Computed values

Compound & Space group & Case & Theory & Remark & Result & expt. \\
\hline
Sc6AsP2Sb3 & C2/m, #12 & -1.5% biaxial strain in the (010) plane, other dimensions held & DFT-PBEsol & - & DOS near EF (about ±0.4 eV) 0.266 states/eV per atom; strain energy 6.191 meV atom⁻¹; average in-plane normal stress (+ tensile, − compressive) -3.219 GPa & - \\
EuAg2Ga2 & I4/mmm, #139 & - & DFT-PBEsol & - & calculated VBM–CBM gap 0.0 eV & - \\
TiS2 (titanium disulfide) & R-3m, #166 & - & TM & doubtful: the gap is so narrow that the bands may be crossed or inverted & calculated VBM–CBM gap 0.1 eV & TiS2 (C6, P-3m1): optical gap = 0.7 eV (298 K, Ti1+xS2, x near 0) \\
Ge5Si2 & R3m, #160 & at 1.5 GPa & DFT-PBEsol & - & cell volume per atom 21 Å³/atom & - \\
BaFePtO6 & P-31c, #163 & spins ferromagnetic & DFT-r2SCAN & - & DOS near EF (about ±0.4 eV) 0.421 states/eV per atom; spin polarization near the Fermi level 45.48 %; maximum spin magnetic moment on a single atom 2.371 μB & - \\
Fe7Co3PdNi3 & P4mm, #99 & - & DFT-r2SCAN & doubtful: it relaxed to a cell whose proportions differ from the given one's by over 8% & cell volume per atom 12 Å³/atom & - \\
RuCo2PdNi4 & Pmmm & - & OFR2 & - & DOS near EF (about ±0.2 eV) 1.289 states/eV per atom; spin polarization near the Fermi level -28.26 %; maximum spin magnetic moment on a single atom 1.670 μB & - \\
TiMoCo3Pt3 & P-4m2, #115 & -0.75% biaxial strain in the (001) plane & DFT-PBEsol & - & strain perpendicular to the (001) plane 0.758 % & - \\
SnTiSSe3 & Pm, #6 & - & rev-vdW-DF2 & - & cell volume per atom 24 Å³/atom & - \\
NbWCo10 & P312, #149 & at 4.5 GPa & DFT-r2SCAN & - & DOS near EF (about ±0.4 eV) 0.999 states/eV per atom; spin polarization near the Fermi level -55.70 %; maximum spin magnetic moment on a single atom 1.604 μB & - \\
Hf3C2 & P4/mbm, #127 & - & DFT-HSE06 & doubtful & DOS near EF (about ±0.2 eV) 0.502 states/eV per atom & - \\
HfFe2Pd9 & P4/mmm, #123 & +2% biaxial strain in the (110) plane, other dimensions held & PET-OMat-S (machine-learned potential) & - & strain energy 13.72 meV atom⁻¹; average in-plane normal stress (+ tensile, − compressive) 6.844 GPa & - \\
Mn3Rh & P-4m2, #115 & +5.4% shear strain between [001] and [110] & DFT-r2SCAN & - & DOS near EF (about ±0.4 eV) 0.644 states/eV per atom; maximum spin magnetic moment on a single atom 3.324 μB & unstrained Mn3Rh (phase not stated): ordered moment = 3.6 μB (for Mn, 77 K, neutron diffraction) \\
AsGa3N4 & Pmm2, #25 & - & PET-OMat-S (machine-learned potential) & - & lowest Γ-point phonon frequency excluding acoustic modes (imaginary reported as negative) -168.6 cm-1 & - \\
NaLi2AcP2 & P-3m1, #164 & -1.6% uniaxial strain along [0001] & DFT-PBEsol & - & calculated lowest direct band-gap energy E_dir 1.134 eV & - \\
SeO2 (selenium dioxide) & P42/mbc, #135 & at 3 GPa & r²SCAN+D3(BJ) & - & calculated VBM–CBM gap 4.0 eV & - \\
BaPbBr & R-3m, #166 & on the lattice of BaPbI & SevenNet-0+D3(BJ) (machine-learned potential) & - & elastic stiffness coefficient c44 6.29 GPa; VRH Poisson's ratio 0.235 & - \\
CBr4N2S3 & Pna21, #33 & at 1 GPa & TASK & doubtful & directionally averaged hole effective mass (harmonic mean) 2.652 m_0 & - \\
C14H24N2NiO15P4 & C2/c, #15 & - & mBEEF & - & magnetization M 0.0 μB/atom & - \\
Ag2SiTe3 & Cc, #9 & - & DFT-HSE06 & - & calculated VBM–CBM gap 1.1 eV & - \\
D022 VAl3 & I4/mmm & - & HISS & - & DOS near EF (about ±0.2 eV) 0.134 states/eV per atom & - \\
In2AlSb3 & I4/mmm, #139 & -3% uniaxial strain along [110] & DFT-r2SCAN & - & cell volume per atom 26 Å³/atom & - \\
Mo2IrCu2Pt3 & Pmm2, #25 & - & DFT-PBEsol & without LO-TO splitting & highest Γ-point phonon frequency 234 cm-1 & - \\
CaPb2Ti3O9 & Cmmm, #65 & at 4.5 GPa & DFT-r2SCAN & - & calculated lowest direct band-gap energy E_dir 2.264 eV & - \\